DFT results

Calculations on a (1 0 0)-oriented polar orthorhombic zirconia surface (film thickness 5.3 Å) with PET-MAD-S 1.6 (machine-learned potential) (remark: doubtful: a label or description may not fit the structure that was computed) yield a surface energy of 1.34 J/m2. In experiments on ZrO2 (amorphous), the mean surface energy is 0.7 J/m² (surface enthalpy, derived from calorimetric data). With PET-OMat-S (machine-learned potential), we obtain for a (1 0 0)-oriented monoclinic YSc4N5 surface (#12) (film thickness 14.1 Å) a surface energy of 2.68 J/m2. Calculations on a (0 0 1)-oriented orthorhombic HfTi2V2N5 surface (#71) (film thickness 22.4 Å) with PBEsol yield a surface energy of 2.85 J/m2. Calculations on a (0 1 0)-oriented orthorhombic NbWMo surface (#42) (film thickness 6.8 Å) with PBE (remark: doubtful: it includes the strain energy of another functional's geometry) yield a surface energy of 2.91 J/m2. Calculations on a (1 1 0)-oriented tetragonal Ti4CN3 surface (#123) (film thickness 6.3 Å) with PET-OMat-S (machine-learned potential) yield a surface energy of 1.21 J/m2. Calculations on a (10-10)-oriented trigonal tin dioxide surface (#152) (film thickness 10.6 Å) with PBEsol yield a surface energy of 0.12 J/m2. Calculations on the (11-20) surface of Ba2CaF6 (P-3m1) (6.3 Å film) with PET-MAD-S 1.6 (machine-learned potential) yield a surface energy of 0.51 J/m2. Calculations on a (1 0 0)-oriented monoclinic GaAl surface (#12) (film thickness 18.9 Å) with LDA (remark: doubtful: it includes the strain energy of another functional's geometry) yield a surface energy of 0.78 J/m2.